Simulation summary

Crystal	Space group	Functional	Energy of mixing from NbN and NbC in the P-6m2 structure [meV/atom]
Nb4C3N	Fmm2	RPA@r²SCAN	-13.71